Within detailed balance with unit sticking on rev-vdW-DF2, Al(dmap)I2 adsorbed on Al/Cu-terminated η2-CuAl(001) (axes b < c < a) (dmap: 1-dimethylamino-2-propoxide) (remark: this method missed its lab check on binding energies; some starts fell apart, so it may be short-lived) is found to have a log10 k_des (s⁻¹) at 200 °C of -5.8, a log10 k_des (s⁻¹) at 300 °C of -1.5 and a log10 k_des (s⁻¹) at 400 °C of 1.5.